Simulation summary

r²SCAN+rVV10 gives the band of the Si-O stretch of OH bonded to Al and Si (one mode per cell) at the reacting site after the step O-SiMe3* + AlMe2(OiPr) → O-AlMe(OiPr)* + SiMe4 (earlier: SiMe3(NMe2) binds at O-H and loses NMe2 as HNMe2) on α-cristobalite SiO2(101) with 4.9 single silanols per nm² (1.6 nm² cell) (remark: the product may have lower forms) an average length of the stretching bonds of 1.689 angstrom and an axial component of the bond's Cartesian interatomic force constant of 17.4 eV/Å².
r²SCAN+rVV10 predicts that the band of the Mo-O stretch of O bonded to Ga and Mo (the lower in wavenumber of 2 such; one mode per cell) at the reacting site after the step O-MoO2Cl* + H2O → O-MoO2(OH)* + HCl (earlier: MoO2Cl2 binds at O-H and loses Cl as HCl) on amorphous InGaZnO4 slab bearing 6.9 OH per square nanometer of surface (1.2 nm² cell) (remark: one small patch, and a learned potential made the glass; the product may have lower forms) has an average length of the stretching bonds of 1.822 angstrom, an axial component of the bond's Cartesian interatomic force constant of 27.9 eV/Å² and a relative weight of the specified vibration in the band of 52 %.